[r²SCAN] Zn at the Σ3 (112)[1-10] symmetric tilt grain boundary in fcc Rh, substituting for Rh 1.4 Å from the boundary plane, one solute atom per 0.71 nm² (remark: this method missed its lab check): ΔE_seg (bulk Rh substitutional reference, negative = exothermic segregation) = -0.11 eV